Li3Sr2NbN4(001) slab in Pnnm, outermost layer 2 Li (out of Li2SrN2), subsurface SrN2 (out of Li2SrN2) and Li2Sr2Nb2N4 by r2SCAN -> surface energy 1.5 J/m2
spinel nickel orthogermanate(311) slab, outermost layer a half-occupied layer of Ni, subsurface 4 O by r2SCAN+U -> surface energy 1.8 J/m2
Ag2SiS3(100) slab in Cmc2_1, outermost layer AgS, subsurface SiS by r2SCAN -> surface energy 0.2 J/m2
ScGaO3(10-10) slab in P6_3cm, outermost layer O, subsurface ScGaO, O and ScGaO3 by r2SCAN -> surface energy 1.4 J/m2
TiNbN2(110) slab in P4/mmm, outermost layer TiNbN2, subsurface TiNbN2 by r2SCAN -> surface energy 1.3 J/m2
NiCu3(10-14) slab in R-3m, outermost layer NiCu3, subsurface NiCu3 by r2SCAN -> surface energy 1.7 J/m2
NaCl-type caesium hydride(110) slab, outermost layer CsH, subsurface CsH by r2SCAN+rVV10 -> surface energy 0.3 J/m2
Nb2Zn3Al(01-12) slab in R-3m, outermost layer a half-occupied layer of Zn, subsurface Nb by r2SCAN -> surface energy 2.3 J/m2
CuZn(OH)3Cl in P21/m, (010) surface, ending in half a plane of H over half a plane of O, half a plane of Cu, half a plane of O, half a plane of H and ZnOHCl by r2SCAN+rVV10 -> surface energy 0.6 J/m2
potassium phosphinate(001) slab in C2/c, outermost layer H, subsurface O by r2SCAN -> surface energy 0.1 J/m2
YRhO3 in Pnma, (001) surface, ending in 2 O over O by r2SCAN -> surface energy 1.9 J/m2
Hf2ZrN2 in R-3m, (01-15) surface, ending in Hf over N by r2SCAN -> surface energy 1.7 J/m2
Hf2GaN in R-3m, (10-11) surface, ending in half a plane of Ga over Hf by r2SCAN -> surface energy 2.0 J/m2